Computed values

Formula & Symmetry & System & Functional & Remark & Result \\
\hline
VHg & Pm$\bar{3}$m, cubic & - & SCAN+rVV10 & not the ground state & electronic density of states near the Fermi level (within about 0.2 eV) 1.444 states/eV per atom; average v$_F$ 2.987 10⁵ m/s; spin polarization near the Fermi level 67.89 %; largest local spin magnetic moment μ$_{spin}$ 2.316 μ_B; energy difference ΔE with respect to the P21/m phase 49.16 meV per atom \\
Ta$_2$V$_4$FeIr & Pm, monoclinic & - & hybrid DFT (HSE06) & - & electronic density of states near the Fermi level (within about 0.2 eV) 0.411 states/eV per atom \\
Ag6Cu2Zn & Fmmm & - & r2SCAN+rVV10 & - & electronic density of states near the Fermi level (within about 0.2 eV) 0.271 states/eV per atom \\
Zr$_5$WZn$_2$ & I4/mmm, tetragonal & - & DFT (r2SCAN) & - & electronic density of states near the Fermi level (within about 0.2 eV) 1.057 states/eV per atom \\
CuO$_2$F & C222$_1$, orthorhombic & -3% (001) biaxial strain, out-of-plane dimension fixed & HLE17 & - & electronic density of states near the Fermi level (within about 0.2 eV) 0.180 states/eV per atom \\
ZrNbVN$_3$ & Imm2, orthorhombic & - & rSCAN & - & electronic density of states near the Fermi level (within about 0.2 eV) 0.397 states/eV per atom; spin polarization near the Fermi level 25.78 %; largest local spin magnetic moment μ$_{spin}$ 1.858 μ_B \\
Cs2VBr4I2 & I4/mmm & - & PBEsol+SOC & doubtful: the cells may be in different spin or electronic states, so their differences needn't come from the stated change & electronic density of states near the Fermi level (within about 0.2 eV) 0.810 states/eV per atom \\
WSn$_2$S$_6$ & C2/m, monoclinic & +2% strain applied along the [010] axis & r2SCAN+rVV10 & - & electronic density of states near the Fermi level (within about 0.2 eV) 0.430 states/eV per atom; E$_{strained}$ − E$_{unstrained}$ 2.726 meV per atom; σ (uniaxial, tension positive) 2.142 GPa \\
CoAg & R$\bar{3}$m, rhombohedral & external pressure of 2 GPa & DFT-PBEsol & - & electronic density of states near the Fermi level (within about 0.2 eV) 1.138 states/eV per atom; average v$_F$ 3.191 10⁵ m/s; spin polarization near the Fermi level -74.53 %; largest local spin magnetic moment μ$_{spin}$ 1.740 μ_B; orbital contribution to the magnetic moment of the most magnetic element 0.091 μ_B \\
Sc2O & I41/amd & - & DFT-PBEsol & - & electronic density of states near the Fermi level (within about 0.2 eV) 0.766 states/eV per atom \\
Ni$_3$Au$_2$Zn$_3$ & P$\bar{4}$m2, tetragonal & -1.5% strain applied along the [001] axis & DFT (r2SCAN) & - & electronic density of states near the Fermi level (within about 0.2 eV) 0.361 states/eV per atom; E$_{strained}$ − E$_{unstrained}$ 0.770 meV per atom; σ (uniaxial, tension positive) -1.356 GPa \\
α′-Ag$_3$In & Pm$\bar{3}$m, cubic & +2.4% strain applied along the [111] axis & LAK & - & electronic density of states near the Fermi level (within about 0.2 eV) 0.285 states/eV per atom; average v$_F$ 12.94 10⁵ m/s \\
Cr$_3$Pd & Pm$\bar{3}$n, cubic & - & DFT (r2SCAN) & - & electronic density of states near the Fermi level (within about 0.2 eV) 1.342 states/eV per atom \\
ScPtCoCu & Pmmm & - & WC & - & electronic density of states near the Fermi level (within about 0.2 eV) 0.909 states/eV per atom; average v$_F$ 2.195 10⁵ m/s; spin polarization near the Fermi level -74.26 %; largest local spin magnetic moment μ$_{spin}$ 0.682 μ_B \\
Ni$_2$CuIn & Fm$\bar{3}$m, cubic & - & DFT (r2SCAN) & - & electronic density of states near the Fermi level (within about 0.2 eV) 0.593 states/eV per atom; average v$_F$ 5.060 10⁵ m/s \\
RhPdAs & P$\bar{6}$2m, hexagonal & - & hybrid DFT (HSE06) & - & electronic density of states near the Fermi level (within about 0.2 eV) 0.174 states/eV per atom \\